Computed values

Mo-substituted ZnO (P63mc, Zn-site dopant fraction 1.39%, dopant density 5.9×10²⁰ cm⁻³), periodic array of neutral dopants, at the undoped r2SCAN lattice, site symmetry 3m, no spin-orbit coupling by r2SCAN (remark: not checked against measurements) → theoretical band center of the majority-spin Mo d states within the gap relative to E_VBM 0.82 eV, theoretical lower edge of the majority-spin in-gap Mo d band relative to the VBM 0.81 eV, theoretical majority-spin Mo d gap-level top, E − E_VBM 0.82 eV, filling of the majority-spin molybdenum d level in the gap 100 %, Mo-projected weight of the spin-majority Mo d gap state 69 %
MgZnO2(Pmc21):Mo_Zn 12.5%, 2.6×10²¹ cm⁻³, ordered alloy, periodic array of neutral dopants, at the undoped r2SCAN lattice, site symmetry m, no spin-orbit coupling by LAK on r2SCAN geometries (remark: not checked against measurements; the host is distorted throughout the cell; another form is close in energy, and other methods may prefer it; the valence band edge is ill-defined) → theoretical band center of the majority-spin Mo d states within the gap relative to E_VBM 1.88 eV, theoretical lower edge of the majority-spin in-gap Mo d band relative to the VBM 1.51 eV, theoretical majority-spin Mo d gap-level top, E − E_VBM 2.06 eV, filling of the majority-spin molybdenum d level in the gap 100 %, Mo-projected weight of the spin-majority Mo d gap state 61 %